Cu₂NiPt (I4̄m2), Co replacing Cu (CoCu) (site 1 of 2), x_Co = 25% by r²SCAN -> spin polarisation near the Fermi level -56.86 %, net spin moment of the cell 3.677 μB, largest spin moment on one atom 2.058 μB
SrMg2PtGa (I4mm), (100) surface, 4.4 Å film by r²SCAN -> surface energy 0.85 J/m2
La2ScFeO6 (P-1), neutral O vacancy (site 2 of 3), 30-atom cell by r2SCAN+rVV10 (remark: not the ground state) -> net spin moment of the cell 13 μB, largest spin moment on one atom 3.823 μB
Ga₃LaZn(001) (P2₁/m), 22.8 Å thick layer by HISS -> calculated band gap 0.00 eV
HfNb3C2N2 (Cm) by r²SCAN -> density of states within about 0.4 eV of the Fermi level 0.354 states/eV per atom
GeNb₃Si₂Ti₃(101̄0) (P6̄2m), 17.7 Å thick layer by PBEsol -> surface energy 2.70 J/m2
L12 Co₃V, Pb replacing Co (Pb_Co), sublattice concentration 1/24 by PBEsol -> density of states within about 0.4 eV of the Fermi level 0.973 states/eV per atom
CrInS₃, Cl replacing S (ClS) (next to 1 Cr and 2 In) in a sheet, sublattice concentration 1/12 by HSEsol -> calculated gap between filled and empty levels 1.442 eV, net spin moment of the cell 13 μB, largest spin moment on one atom 3.628 μB
CN₅Ta₅W (Pm), neutral vacant N site (VN) (site 1 of 5), 24-atom simulation cell by r²SCAN -> density of states within about 0.4 eV of the Fermi level 0.225 states/eV per atom
CdCl₄K₂(100) (C2/m), 17.2 Å thick layer by HISS -> ionization potential 7.47 eV
C₂CoSc(100) (P4/nmm), 11.6 Å thick layer by PBEsol -> work function 3.98 eV
BaOsCoO6 (P312) by HSE06 -> formation energy -1.51 eV/atom
PdZrAs2, (100) film, about 8 Å thick (on the ordered crystal's own axes), with Pt for the outermost Pd by WC -> density of states within about 0.2 eV of the Fermi level 0.666 states/eV per atom
Hf3Zr4N7 (R3), neutral Zr vacancy (site 2 of 2), 28-atom cell, from the pure elements by PBEsol (remark: doubtful) -> formation energy 2.69 eV
Ba₆IrO₂(010) (C2/m), 4.4 Å thick layer by r²SCAN -> mean distance to the nearest neighbour 2.483 Å, distance between the film's outermost nuclei 3.053 Å, shortest distance between two atoms 2.386 Å
SrNiF4, (010) film, about 7 Å thick (on the ordered crystal's own axes) by PBEsol+DMFT (remark: not the ground state) -> largest lasting moment of a d shell in the paramagnet 1.928 μB, largest instantaneous moment of a d shell 1.946 μB
La4Zn2O (I4/mmm), (001) surface, 7.3 Å film by LDA -> calculated band gap 0.00 eV
Be2Ge2PAs3 (C2) by PBEsol -> elastic Debye temperature 431.7 K
HfPd₂Pt(001) (Cmcm), 6.9 Å thick layer by r²SCAN -> mean distance to the nearest neighbour 2.726 Å, distance between the film's outermost nuclei 4.637 Å, shortest distance between two atoms 2.680 Å
FeSeTe (P2/m), neutral vacant Se site (VSe), 24-atom supercell, referenced to the pure elements by MACE-MPA-0+D3(BJ) (machine-learned potential) -> formation energy 2.15 eV
CuSc₂Se (Cmcm) by rVV10 (remark: doubtful: it includes the strain energy of another functional's geometry) -> formation energy -0.90 eV/atom
zinc blende CdS, Pt replacing Cd (PtCd), sublattice concentration 1/16 by PBEsol -> net spin moment of the cell 2 μB, largest spin moment on one atom 0.721 μB
NiCu2O4 (Fddd) by PBEsol+DMFT -> largest lasting moment of a d shell in the paramagnet 2.645 μB, largest instantaneous moment of a d shell 2.737 μB
AlTa(101) (I4₁/amd), 10.7 Å thick layer by HSE03 -> work function 4.30 eV